Simulation summary

| Compound | System | Theory | Remark | Ea(from adsorbed state, 250 °C) in the Arrhenius rate law [eV] | lg(k/s⁻¹) for the reaction starting from the adsorbed state, 250 °C | log10 of the site-normalized forward reaction rate in s⁻¹ at 250 °C, treating the reaction as irreversible |
|---|---|---|---|---|---|---|
| (001)-oriented monoclinic HfO2 with an aminated surface of 3.8 NH2 bridges and 3.8 OH bridges per nm² | reaction N-H* + RuO4 → N-RuO3(OH)* (with one of the surface's N pulled off it and onto the Ru in the product's settled form), 1.06 nm² cell, gas at 10 Pa | transition-state theory on rev-vdW-DF2//r2SCAN+rVV10 | this method missed its lab check on sticking probabilities; includes a rearrangement of the surface; the slab has a lower form | 1.43 | 0.3 | -7.2 |
| pristine Cu(111) | reaction HfCl4 → HfCl3* + Cl* at a full inhibitor layer of butyltrihydroxysilane (bound by Si(nBu)(OH)3 → SiC4H11O3* + ½ H2; 5.4 per nm²), 1.48 nm² cell, gas at 10 Pa | transition-state theory on optB88-vdW//r2SCAN+rVV10 | not checked against measurements; from a constrained structure, not a true saddle; includes a rearrangement of the surface; the reference layer relaxed to a lower form; the top may be a constrained point on the way into the layer; with estimated vibrations | 1.83 | -4.5 | -14.4 |